Calculated properties

hybrid DFT (HSE06) run on 4H-SiC (P63mc), Be on Si's site next to Ti on Si's site, on the hexagonal site of Si and the quasi-cubic site of Si, net spin 2 μB at charge 0 and 1 μB at charge -1 (remark: the spin is unsure; such values missed their lab check) finished: relaxation energy (charge 0, from the geometry of charge -1) = 0.34 eV, Huang Rhys factor (charge 0, from the geometry of charge -1) = 6.3, effective phonon energy (charge 0, along the 0/-1 configuration coordinate) = 45 meV, relaxation energy (charge -1, from the geometry of charge 0) = 0.51 eV, Huang Rhys factor (charge -1, from the geometry of charge 0) = 6.8, effective phonon energy (charge -1, along the 0/-1 configuration coordinate) = 69 meV
r²SCAN+rVV10 run on one adsorbed Au atom on an Ir(100) substrate finished: distance to the nearest Ir atom (at its lowest site) = 2.71 Å, height above the clean surface's outermost atom (at its lowest site) = 1.88 Å, Bader charge (at its lowest site) = -0.11 e, magnitude of its Hirshfeld spin moment (at its lowest site) = 0.00 μB
PBE0-D3(BJ) on r²SCAN+rVV10 geometries run on WO3 (amorphous), one N2 molecule (remark: not checked against measurements; a learned potential made the glass; its cells are open ones, with large voids; in some cells the gas only turns or shifts at the saddle, or a lower path may be missing, or the top is approximate, as no saddle converged, or what the saddle joins is unconfirmed, or counted from a lower form of the glass, or the barrier is only a lower bound for its path) finished: barrier to diffusion (highest point of the easiest path through the glass, relative to the lowest site, median over 3 cells) = 0.12 eV
r²SCAN+rVV10 on r²SCAN geometries run on Al_i in amorphous Al2SiO5, charge state +1, EF at midgap, averaged over the lowest-energy site of each cell (remark: not checked against measurements; a learned potential made the glass) finished: solution energy (against bulk Al) = -0.71 eV